formula & space group & functional & mean distance from the Na site to its first shell of neighbours [Å] \\
\hline
Na3CrH6 & C2/m & PBEsol & 2.326 \\